Crystal	Space group	Case	Theory	Remark	d_min(Ir–O), q = -1 [Å]	off-centre displacement of the Ir atom at charge -1 [Å]
tetragonal BTO	P4mm, No. 99	Ir_{Ba} center	HSE	the perfect host is probably unstable at 0 K	2.04	1.68